1. the reaction Mo(NH3)I3* → Mo(NH2)I3* + H* on Mo/N-terminated β-Mo2N(001): harmonic transition-state theory on RPBE//rev-vdW-DF2 (remark: the program warned about an electronic state; close to its periodic image, so may depend on the cell's size; only an estimate, as no saddle converged) log10 of the backward rate constant in s⁻¹ (300 °C, per site at unit coverages) -1.0
2. the first transition state in the aqueous cleavage of the Si-H bond of SiH(SiH3)(OH)-H (a cluster model of silicon) by OH⁻, 3 further explicit waters, etchant at 1 mol/L, associative path; at this point: Si-O forms: B3LYP-D4/C-PCM Si-H distance (bond to the leaving group) 1.485 Å, magnitude of the imaginary frequency 129 cm-1, Si-O distance (forming bond) 2.425 Å, angle between the forming bond and the bond to the leaving group 77 degrees
3. gas-phase abstraction Cu(hfac)(vtms) + H → Cu(Si(CH2)(CH3)2(CHCH2))(hfac) + H2, hfac: hexafluoroacetylacetonate, vtms: vinyltrimethylsilane, SiC5H12: ωB97X-D3(BJ) reaction entropy at 298 K and 1 bar 22.6 J/(mol K), zero-point contribution to the reaction enthalpy -6.4 kJ/mol
4. SiO2 on Si0.75Ge0.25(110) strained to Si, added F atom (bonded to 1 Si at 1.58 Å; 5.8 Å into the amorphous SiO2 from the interface) at an O dangling bond (backed by one Si) with F in place of the O (charge 0; 5.8 Å into the amorphous SiO2 from the interface) in a stack: r2SCAN ΔSCF on HSE06 geometries (remark: atoms' shifts narrowly missed their lab check; one small model of the interface) core-level F 1s binding energy (from the valence band maximum of Si0.75Ge0.25, calibrated to one measured line) 686.89 eV
5. HfOF2 (amorphous), reaction Hf* + 4 F* + CO(g) → Hf vacancy + HfF4(CO)(g) at a top Hf atom (originally bonded to 6 F), 1.39 nm² supercell: HSE06-D3(BJ)//r2SCAN+rVV10 (remark: not checked against measurements; one site of one small amorphous model) overall reaction energy per atom removed 2.23 eV
6. gaseous Si(iBu)Cl3, name: trichloro(isobutyl)silane: CCSD(T)//ωB97X-D3(BJ) adiabatic electron affinity 0.25 eV
7. trigonal ditungsten carbide (W2C) [P-31m], Hf diffusing by the vacancy mechanism, substitutional on the W site, paired with a W vacancy, chemical potentials limited by the elemental phases or spontaneous vacancy formation, competing compounds neglected: PBEsol on r2SCAN geometries (remark: the same calculation in r2SCAN missed its lab check; diffusion in real samples may be far faster) activation energy of diffusion with equilibrium vacancies (W-rich) 4.97 eV, activation energy of diffusion with equilibrium vacancies (C-rich) 4.87 eV
8. c-boron arsenide, Ti-for-B substitution (Ti_B), Q = -1 e, N_unpaired = 2, Ti shifted off the lattice site (quasi-interstitial with adjacent vacancy), free-carrier scattering omitted, N_defect = 1 x 10^20 cm^-3: PBEsol (partly with r2SCAN force constants) + T-matrix and Boltzmann transport (remark: the same calculation in r2SCAN missed its lab check on dopants that give free carriers; leaves out scattering by the defect's spin or reorientation; from a small supercell, whose images affect the defect strongly; sensitive to a small gap between the defect's levels) lattice thermal conductivity at 200 K 136 W/(m K), lattice thermal conductivity at 400 K 73.3 W/(m K), lattice thermal conductivity at 600 K 55.6 W/(m K)
9. a-InGaZnO (In:Ga:Zn = 1:1:4), mean spectrum of 8 random O atoms, defect-free, melt-quenched sample 5, broadened by 1 eV, energy scale aligned to the experimental peak of ZnO: r2SCAN with half a core hole (remark: not checked against measurements; a learned potential made the glass) peak cross-section of the O K-edge absorption (the only peak) 1.00 Mb
10. wurtzite gallium nitride, B–Be defect pair (B_Ga–Be_i), charge +2, Cs symmetry, local vibrational mode: the 3rd highest of 13: RPBE at r2SCAN's lattice harmonic wavenumber 834 cm-1
11. amorphous SiO2 with 4.1 OH/nm², band of the antisymmetric C-H stretch of CH3 bonded to N (the lower in wavenumber of 2 such; 2 modes per cell) at the reacting site before the step (O)2Hf(NEtMe)2* + H2O → (O)2Hf(NEtMe)(OH)* + HNEtMe (earlier: Hf(NEtMe)4 binds at O-H and loses NEtMe as HNEtMe, then the grafted group loses NEtMe as HNEtMe to another O-H), 1.5 nm² surface cell: rev-vdW-DF2 (remark: such values missed their lab check in r2SCAN+rVV10; one small patch, and a learned potential made the glass) harmonic wavenumber (intensity-weighted mean) 2899 cm-1
12. the reaction PF3* → PF2* + F* on Si-terminated Mo5Si3(110): rev-vdW-DF2 P-F distance in the transition state (breaking bond) 1.93 Å, magnitude of the transition state's imaginary frequency (rigid slab) 220 cm-1, net Bader charge on the adsorbate in the transition state -0.60 e, zero-point correction to the forward barrier -0.03 eV
13. gaseous TeCl(SH), name: chloro(sulfanyl)tellurium: binary-encounter-Bethe (BEB) theory on G0W0 levels//ωB97X-D3(BJ) (remark: not checked against measurements) electron energy at the peak of the ionization cross section 58 eV
14. hexagonal zinc oxide (ZnO) [P63mc], B4 structure, equitriaxial tension: GGA-PBEsol hydrostatic tensile stress (at 0.8% mean linear strain) 3.30 GPa, hydrostatic tensile stress (at 2% mean linear strain) 7.61 GPa, hydrostatic tensile stress (at 4% mean linear strain) 13.1 GPa, hydrostatic tensile stress (at 6% mean linear strain) 17.1 GPa, hydrostatic tensile stress (at 8% mean linear strain) 20.0 GPa, hydrostatic tensile stress (at 10% mean linear strain) 21.8 GPa
15. a-InGaZnO (In:Ga:Zn = 2:1:3), In atom (bonded to 5 O; to 6 O without the defect; 2.59 Å from the defect) at an O vacancy holding one H (charge +1; as H on metal; the missing O was bonded to 3 In and 1 Zn; nearest metals In at 2.0 Å, In at 2.1 Å, Zn at 2.5 Å, In at 2.6 Å and Zn at 3.2 Å): LAK on r2SCAN geometries (remark: such values missed their lab check, which had only other elements; a learned potential made the glass) quadrupole coupling C_Q of ¹¹⁵In -264 MHz
16. bare Si(111), with adatoms and rest atoms (2×2), surface Si atom (bonded to 5 Si; 1.1 Å below the adsorbate-free surface's top heavy atom) beside reacted AlMe3 (split into C2H6Al (on Si) and CH3 (on Si)), coverage 0.65 per nm²: r2SCAN ΔSCF on r2SCAN+rVV10 geometries (remark: its lab check passed, but had no case like this; the real surface's full reconstruction is left out; other products may be lower) core-level Si 2p3/2 binding energy (from the vacuum level of the adsorbate-free surface, calibrated to one measured line) 104.63 eV, core-level Si 2p3/2 binding-energy shift (relative to the substrate's own line) 0.55 eV, initial-state part of the Si 2p3/2 shift (relative to the substrate's own line) 0.71 eV, final-state (screening) part of the Si 2p3/2 shift (relative to the substrate's own line) -0.16 eV